When AlNbTe₄ (#23) (+2.25% shear strain between [010] and [001]) is calculated with B3PW91, the computed direct gap Eg,dir is 1.583 eV.
When AuSe₂NbO₇ (#63) is calculated with hybrid DFT (HSE06), the computed direct gap Eg,dir is 1.927 eV.
We ran WC on Zn₂PI (#156) and found that its computed direct gap Eg,dir is 0.676 eV.
When t-HfO₂ (-1% uniaxial strain along [001]) is calculated with HSE06@PBE, the computed direct gap Eg,dir is 6.546 eV. Experimentally, unstrained HfO2 (phase not stated) has a smallest direct gap of 5.9 eV.